CoSi2 (Fm-3m), dissolved La, rich limits set by the pure elements or spontaneous vacancies, ignoring other compounds
functional: r²SCAN
remark: this method missed its lab check; this route is in doubt
equilibrium E_a for Si-vacancy-assisted diffusion from the ground-state site, Co-rich: 1.33 eV
equilibrium activation energy for diffusion by the Si vacancy mechanism, relative to its most stable site (Si-rich limit): 1.95 eV

TiSi2 (titanium silicide) (Cmcm), beryllium impurity atoms dissolved, chemical-potential range limited by precipitation of the pure elements or by vacancies forming spontaneously, without other compounds as competing phases
functional: PBEsol on r²SCAN geometries
remark: the same calculation in r2SCAN missed its lab check
equilibrium E_a for Si-vacancy-assisted diffusion from the ground-state site, Ti-rich: 1.31 eV
equilibrium activation energy for diffusion by the Si vacancy mechanism, relative to its most stable site (Si-rich limit): 2.32 eV

IrSi (iridium silicide) (Pnma), lithium impurity atoms dissolved, chemical-potential range limited by precipitation of the pure elements or by vacancies forming spontaneously, without other compounds as competing phases
functional: PBEsol on r²SCAN geometries
remark: the same calculation in r2SCAN missed its lab check
equilibrium E_a for Si-vacancy-assisted diffusion from the ground-state site, Ir-rich: 2.91 eV
equilibrium activation energy for diffusion by the Si vacancy mechanism, relative to its most stable site (Si-rich limit): 7.27 eV

NbSi2 (niobium silicide) (P6222), germanium impurity atoms dissolved, chemical-potential range limited by precipitation of the pure elements or by vacancies forming spontaneously, without other compounds as competing phases
functional: RPBE on r²SCAN geometries
remark: the same calculation in r2SCAN missed its lab check
equilibrium E_a for Si-vacancy-assisted diffusion from the ground-state site, Nb-rich: 2.14 eV
equilibrium activation energy for diffusion by the Si vacancy mechanism, relative to its most stable site (Si-rich limit): 2.93 eV

RhSi (rhodium silicide) (Pnma), palladium impurity atoms dissolved, chemical-potential range limited by precipitation of the pure elements or by vacancies forming spontaneously, without other compounds as competing phases
functional: PBEsol on r²SCAN geometries
remark: the same calculation in r2SCAN missed its lab check
equilibrium E_a for Si-vacancy-assisted diffusion from the ground-state site, Rh-rich: 2.67 eV
equilibrium activation energy for diffusion by the Si vacancy mechanism, relative to its most stable site (Si-rich limit): 7.98 eV

TaSi2 (P6222), dissolved In, rich limits set by the pure elements or spontaneous vacancies, ignoring other compounds
functional: optB86b-vdW on r²SCAN geometries
remark: the same calculation in r2SCAN missed its lab check
equilibrium E_a for Si-vacancy-assisted diffusion from the ground-state site, Ta-rich: 1.95 eV
equilibrium activation energy for diffusion by the Si vacancy mechanism, relative to its most stable site (Si-rich limit): 2.63 eV